{"formula": "4-layer stack of H-MoTe2 in AbA CaC BcB CbC stacking", "case": "sites labeled bottom to top, uppercase for anions and lowercase for cations", "xc": "rev-vdW-DF2 with spin-orbit coupling", "remark": "not checked against measurements", "share of the conduction band minimum on layer 1 from the bottom [%]": 5, "share of the conduction band minimum on layer 2 from the bottom [%]": 21, "share of the conduction band minimum on layer 3 from the bottom [%]": 47, "share of the conduction band minimum on layer 4 from the bottom [%]": 27}
{"formula": "a 4-layer stack of WS2 in AbA BcB CaC BcB stacking", "case": "sites lettered from the bottom, anions in capitals", "xc": "HSE06 on r2SCAN+rVV10 geometries", "remark": "not checked against measurements", "share of the conduction band minimum on layer 1 from the bottom [%]": 100, "share of the conduction band minimum on layer 2 from the bottom [%]": 0.00, "share of the conduction band minimum on layer 3 from the bottom [%]": 0.00, "share of the conduction band minimum on layer 4 from the bottom [%]": 0.00}
{"formula": "4-layer WSe2 with AbA CaC BcB CbC stacking", "case": "sites labeled bottom to top, uppercase for anions and lowercase for cations", "xc": "r2SCAN+rVV10", "remark": "not checked against measurements", "share of the conduction band minimum on layer 1 from the bottom [%]": 5, "share of the conduction band minimum on layer 2 from the bottom [%]": 23, "share of the conduction band minimum on layer 3 from the bottom [%]": 46, "share of the conduction band minimum on layer 4 from the bottom [%]": 26}
{"formula": "stack of 4 MoSe2 monolayers arranged as AbA CaC AcA CaC", "case": "sites labeled bottom to top, uppercase for anions and lowercase for cations", "xc": "rev-vdW-DF2 with spin-orbit coupling", "remark": "not checked against measurements", "share of the conduction band minimum on layer 1 from the bottom [%]": 10, "share of the conduction band minimum on layer 2 from the bottom [%]": 36, "share of the conduction band minimum on layer 3 from the bottom [%]": 38, "share of the conduction band minimum on layer 4 from the bottom [%]": 17}